DFT results

compound	system	method	remark	result
Cu occupying Ni sites at the coincidence-lattice interface of NiAl(110) against Si-terminated SiC(111) of the 3C polytype	Γ = 1/1.16 atoms/nm², 10:14 interface supercell, twisted by 10.9°, SiC lattice strained 1.4% and -0.6%	GGA-PBEsol	not checked against measurements; an idealized interface, with no sites tried inside the SiC	segregation energy from a substitutional site in bulk NiAl (negative if bound) (most stable site) -0.22 eV
copper substituting for nickel at the coincidence interface of NiAl(110) with two graphene layers	solute substituted into the most open Ni site, one per 1.04 nm², 9:20 surface cells matched, rotation angle 30°, graphene strains 0.8% and -1.2%	r2SCAN+rVV10	not checked against measurements; an idealized interface, with no sites tried inside the graphene	segregation energy from a substitutional site in bulk NiAl (negative if bound) -0.38 eV
substitutional Mg on the Ni sublattice at the Σ9 (221)/[1-10] STGB in CsCl-type NiAl	solute on the Ni site 2.7 Å away from the interface plane, boundary area of 0.74 nm² per solute atom	r²SCAN	not checked against measurements	segregation energy from a substitutional site in bulk NiAl (negative if bound) -0.25 eV
S substituted at Al sites of the NiAl(110)/wurtzite AlN(000-1) coincidence interface, N-terminated on the AlN side	Γ = 1/0.93 atoms/nm², 8:11 interface supercell, twisted by 12.4°, AlN lattice strained 3.7% and -2.7%	RPBE	not checked against measurements; an idealized interface, with no sites tried inside the AlN	segregation energy from a substitutional site in bulk NiAl (negative if bound) (most stable site) -1.95 eV
Cu-for-Al substitution at the coincidence-type interphase boundary between (110)-oriented NiAl and (0001)-oriented Ru	interfacial solute density of one atom per 0.93 nm², 8:15 surface cells in coincidence at 30°, ruthenium layer strained by -0.2% and -2.2%	RPBE	not checked against measurements; an idealized interface, with no sites tried inside the Ru	segregation energy from a substitutional site in bulk NiAl (negative if bound) (most stable site) -0.10 eV
Cu substituting for Ni at the NiAl(110)/Ta-terminated WC-type TaN(0001) coincidence interface	Γ = 1/1.51 atoms/nm², 13:20 interface supercell, twisted by 16.1°, TaN lattice strained 1.5% and -0.6%	RPBE	not checked against measurements; an idealized interface, with no sites tried inside the TaN	segregation energy from a substitutional site in bulk NiAl (negative if bound) (most stable site) -0.19 eV